Q: What does PBEsol (partly with r2SCAN force constants) + T-matrix and Boltzmann transport give for Pt on Ga's site in ZnInGaO4 (space group R3m) (ordered model, neutral, 1 unpaired electron, 1e20 defects/cm³, 300 K, relaxation-time approximation) (remark: the same calculation in r2SCAN missed its lab check; leaves out scattering by the defect's spin or reorientation; the real, disordered material conducts heat much less well)?
A: The phonon frequency (below which 50% of the heat is carried) is 1.2 THz and the phonon mean free path (below which 50% of the heat is carried) is 180 nm.

Q: What does PBEsol ΔSCF on r2SCAN+rVV10 geometries give for a surface Al atom (bonded to 4 O and F; 6.3 Å below the adsorbate-free surface's top heavy atom) beside intact adsorbed MgCp2 on amorphous Al<sub>2</sub>O<sub>3</sub> with a surface fluorine density of 7.2 nm⁻² (coverage 0.90 per nm²) (remark: its lab check passed, but had no case like this; one small patch, and a learned potential made the glass; the surface is metastable, as it has a lower form; partly dissociated, with a bond stretched by over 18%; its calibration, in a metal, may not carry over; a bond of the surface opens)?
A: The core-level Al 2p3/2 binding energy (from the vacuum level of the adsorbate-free surface, calibrated to one measured line) is 80.47 eV.

Task: estimate the ωB97M-V/SMD//B3LYP-D4 with no outer waters result for Hf(C<sub>3</sub>H<sub>2</sub>O<sub>4</sub>)<sub>2</sub>(OH)<sub>2</sub>²⁻ (aq) (octahedral, singlet, ligand bound by 4 carboxyl O; ligand, in any protonation state: malonate).
Answer: intrinsic atomic orbital charge on Hf 1.68 e, mean intrinsic atomic orbital charge per malonate ligand -1.36 e, mean intrinsic atomic orbital charge per hydroxide ligand -0.48 e and intrinsic atomic orbital charge on the most positive H 0.397 e

Task: estimate the hybrid DFT (HSE06) result for a vacancy of O in rutile GeO2 (space group P42/mnm) (net spin 1 μB at charge +1 and 0 μB at charge 0) (remark: one charge is never the lowest (negative U)).
Answer: transition level above valence band (+1/0) 2.53 eV and transition level below conduction band (+1/0) 1.25 eV

Q: What does DFT (r2SCAN) give for interstitial oxygen close to the interface between SiO<sub>2</sub> and GaN(1-100) (5.4 Å into the GaN from interface 1, bonded to 4 Ga at charge +2, bonded to 1 Ga + 1 N at charge 0) (remark: one site in one model; shallow levels aren't counted; includes a wider rearrangement of the stack; the defect moves or rebonds away from this site)?
A: The stable charge with the Fermi level at the VBM of GaN is 2 e and the stable charge with the Fermi level at the CBM of GaN is 0.00 e.

Task: estimate the r2SCAN+rVV10 result for the reaction HF(g) → HF(surface, split or whole) on (10-10) face of β-Si<sub>3</sub>N<sub>4</sub> (4.5 NH<sub>2</sub> + 4.5 NH per nm²) after adsorption of 3.0 HF per nm² (1.32 nm² cell) (remark: not checked against measurements).
Answer: mean reaction energy (from zero up to this coverage) -1.57 eV and mean reaction energy (from 1.5 per nm² up to this coverage) -1.53 eV

Task: estimate the r2SCAN+rVV10 result for a surface Cu atom (bonded to 9 Cu, and to Ge of the adsorbate; level with the adsorbate-free surface's top heavy atom) beside intact adsorbed GeCl2 on adsorbate-free Cu (111) facet (coverage 1.14 per nm²) (remark: at best metastable, as a reacted form is lower).
Answer: shortest bond length Cu-Cu 2.49 Å, longest bond length Cu-Cu 2.56 Å and bond length Cu-Ge (to the adsorbate) 2.39 Å

Q: What does DFT (r2SCAN) give for the K<sub>Si</sub> defect in hexagonal NbSi<sub>2</sub> (space group P6<sub>2</sub>22, no. 180) (remark: not checked against measurements)?
A: The solution energy (against bulk K and bulk Si) is 6.34 eV.

Q: What does transition-state theory on RPBE//r2SCAN+rVV10 give for the reaction O-H* + Ni(dmap)2 → O-Ni(dmap)* + Hdmap (first ligand exchange; dmap = 1-dimethylamino-2-propoxo) on α-cristobalite SiO<sub>2</sub>(101) terminated by 4.9 non-geminal single silanol groups per nm² (1.63 nm² cell) (remark: r2SCAN+rVV10 missed its lab check on barriers; a lower path may exist; a spin crossing wasn't calculated)?
A: The log10 of the rate constant of crossing the barrier in s⁻¹ (from the adsorbed state, 100 °C) is 3.1, the log10 of the rate constant of crossing the barrier in s⁻¹ (from the adsorbed state, 200 °C) is 5.2, the log10 of the rate constant of crossing the barrier in s⁻¹ (from the adsorbed state, 300 °C) is 6.6 and the log10 of the rate constant of crossing the barrier in s⁻¹ (from the adsorbed state, 400 °C) is 7.5.

Task: estimate the optB86b-vdW on r2SCAN geometries result for the Pd<sub>Ir</sub> defect in cubic IrAl (space group Pm-3m, no. 221) (remark: not checked against measurements).
Answer: solution energy (against bulk Pd and bulk Ir) 0.39 eV

Task: estimate the r2SCAN+rVV10 result for an unsupported (111) nanosheet comprising 5 cationic layers of orthorhombic Pbcn-Hf<sub>0.5</sub>Zr<sub>0.5</sub>O<sub>2</sub> (indexed on a 4.9 × 5.7 × 5.2 Å cell, Hf and Zr in alternate planes, with 1 HF taken up on each face per 48 Å² cell) (remark: not checked against measurements; it may have no barrier to the lower form; sensitive to the arrangement of H; only metastable).
Answer: magnitude of the difference between its faces' vacuum levels 0.10 eV

Q: What does DD-PBE0 on HSE06 geometries give for Zn<sub>Si</sub>-Co<sub>i</sub> in c-Si (charge 0, spin 1/2, about Cs symmetry, nucleus: Si with 3 Si at 2.33 to 2.35 Å, 1 Co at 2.59 Å and 1 Zn at 2.60 Å, 2.59 Å from the atom with the most spin) (remark: the ground state is unsure; may be spin-contaminated)?
A: The net spin on the atom (in its Voronoi cell) is -0.155 electrons.

Q: What does r2SCAN+rVV10//rev-vdW-DF2 give for the reaction Ru(chd)(CO)3* → Ru(CO)3* + chd* on Al-terminated RuAl(100) precovered with 1.2 chd per nm² (1.61 nm² cell, chd: 1,3-cyclohexadiene) (remark: the same calculation in rev-vdW-DF2 missed its lab check on clean surfaces' barriers; a lower path may have been missed; any barrier to entering the layer is left out; DFT didn't follow the whole path)?
A: The energy of the transition state relative to the gas-phase reactant is -0.62 eV.

Task: estimate the binary-encounter-Bethe (BEB) theory on G0W0 levels//ωB97X-D3(BJ) result for gaseous MoO2MeCl (name: chloro(methyl)dioxomolybdenum) (remark: not checked against measurements).
Answer: total electron-impact ionization cross section at 12 eV 0.0505 Å², total electron-impact ionization cross section at 15 eV 1.18 Å², total electron-impact ionization cross section at 20 eV 4.27 Å², total electron-impact ionization cross section at 30 eV 8.60 Å², total electron-impact ionization cross section at 50 eV 12.4 Å² and total electron-impact ionization cross section at 70 eV 13.5 Å²

Task: estimate the optB88-vdW//rev-vdW-DF2 result for decomposition of adsorbed Hf(NH)Br<sub>4</sub> to adsorbed HfBr<sub>4</sub> and adsorbed NH on Hf/N-terminated HfN(100) (remark: the same calculation in rev-vdW-DF2 missed its lab check; the saddle has no imaginary mode on a rigid slab; the barrier may be too low, as DFT didn't follow the whole path).
Answer: activation barrier from the adsorbed reactant 1.97 eV

Task: estimate the r2SCAN on HSE06 geometries result for F<sub>O</sub>-Si<sub>Hf</sub> in hafnon (HfSiO<sub>4</sub>) (charge +2, spin 1/2, about C1 symmetry, nucleus: O with 1 Si at 1.67 Å and 1 Hf at 2.15 Å, with the most spin) (remark: in a test radical the isotropic part was over 25% off the all-electron value).
Answer: isotropic ¹⁷O hyperfine coupling a -78.7 MHz and axial ¹⁷O hyperfine coupling b (A∥ = a + 2b) -97.9 MHz

Q: What does G0W0@ωB97X-D3(BJ)//ωB97X-D3(BJ) give for gaseous Pd(allyl)2 (name: bis(allyl)palladium) (remark: not checked against measurements)?
A: The binding energy of occupied level 7 (counted from the highest, with levels of like energy grouped) is 10.8 eV, the binding energy of occupied level 8 (counted from the highest, with levels of like energy grouped) is 12.0 eV, the binding energy of occupied level 9 (counted from the highest, with levels of like energy grouped) is 13.2 eV, the binding energy of occupied level 10 (counted from the highest, with levels of like energy grouped) is 13.5 eV, the binding energy of occupied level 11 (counted from the highest, with levels of like energy grouped) is 14.7 eV and the binding energy of occupied level 12 (counted from the highest, with levels of like energy grouped) is 16.1 eV.

Task: estimate the transition-state theory on r2SCAN+rVV10 result for a single W atom adsorbed at the B step edge (triangular microfacet) of Mg(0001) (remark: this method missed its lab check on barriers; the search for paths was incomplete; the adatom is metastable, as it's lower once it enters or rearranges the surface; a saddle lies slightly off the traced path; functionals disagree on its spin).
Answer: rate per path of descending the step by a hop (25 °C) 820 s⁻¹, rate per path of descending the step by a hop (100 °C) 58000 s⁻¹, rate per path of descending the step by a hop (250 °C) 7.4e+06 s⁻¹ and rate per path of descending the step by a hop (400 °C) 1.1e+08 s⁻¹

Task: estimate the rev-vdW-DF2//r2SCAN+rVV10 result for the etch step (*Ge)Ge(OH)3 + HF(g) → *GeH + GeF(OH)3(g) (HF breaking the last Ge-Ge back bond; once the site has reacted with 2 H2O) on (2×1)-reconstructed Ge(100) surface with each dimer atom capped by a single H (1.28 nm² cell) (remark: r2SCAN+rVV10 missed its lab check on barriers; may include the relief of strain in an etched pit).
Answer: reverse barrier (from the adsorbed products) 1.56 eV

Task: estimate the hybrid DFT (HSE06) result for Ge dangling bond back-bonded to three Ge atoms, plus added NH<sub>2</sub>, near the GeO<sub>2</sub>/Ge(001) interface (0.8 Å into the Ge from interface 1) (remark: one site in one model; the site was built around H, so may be tight; a lower structure may be missing; not checked against measurements).
Answer: binding energy (positive if bound) relative to a free NH2 radical (charge 0 before and after) 2.65 eV, binding energy (positive if bound) relative to a free NH2 radical (Fermi level at the VBM of Ge) 2.65 eV, binding energy (positive if bound) relative to a free NH2 radical (Fermi level at mid-gap of Ge) 2.38 eV and binding energy (positive if bound) relative to a free NH2 radical (Fermi level at the CBM of Ge) 2.04 eV

Task: estimate the ωB97M-V/SMD//B3LYP-D4 with 12 explicit outer waters result for the aqueous [Pb(C<sub>2</sub>H<sub>7</sub>NO)<sub>2</sub>(H<sub>2</sub>O)<sub>2</sub>]²⁺ ion (pentagonal pyramidal, singlet, ligand bound by 2 alcohol OH and 2 amine N, protonated at coordinated alcohol O ×2; ligand, in any protonation state: ethanolamine).
Answer: total intrinsic atomic orbital charge on the outer waters 0.20 e

Task: estimate the LAK on r2SCAN geometries result for an H atom (neighbours Ga at 1.64 Å (which has 3 O), Ga at 1.79 Å (4 O); nearest O at 2.49 and 2.70 Å) at an O vacancy holding one H (charge +1; as H on metal; the missing O was bonded to 1 In and 2 Ga; nearest metals Ga at 1.7 Å, Ga at 1.8 Å, In at 2.6 Å, Ga at 3.3 Å and In at 3.7 Å) in amorphous ternary oxide containing indium and gallium in a mole ratio of 1 to 5 (remark: such values missed their lab check, which had only other elements; a learned potential made the glass).
Answer: quadrupole coupling C_Q of ²H 0.103 MHz and field-gradient asymmetry η 0.03

Q: What does ωB97M-V/SMD//B3LYP-D4 give for the aqueous cleavage of the Y-O bond of Y(OH)2(H2O)-OY(OH)2(H2O) (a cluster model of Y2O3) by HF (3 further explicit waters, etchant at 1 mol/L, a path on which the metal first binds the new group) (remark: this method missed its lab check; includes the metal's uptake of water; the metal may hold too few waters; forms with a further bridge, which can be much lower, were left out)?
A: The Gibbs energy of the product complex relative to the separated reactants (25 °C) is -102.1 kJ/mol.

Q: What does DD-PBE0 on HSE06 geometries give for Zn<sub>Ga</sub>-Zn<sub>Ga</sub> in wurtzite GaN (charge -1, spin 1/2, about Cs symmetry, nucleus: Ga with 4 N at 1.92 to 1.95 Å, 1.92 Å from the atom with the most spin)?
A: The quadrupole coupling eQVzz/h of ⁶⁹Ga is -6.07 MHz and the net spin on the atom (in its Voronoi cell) is -0.004 electrons.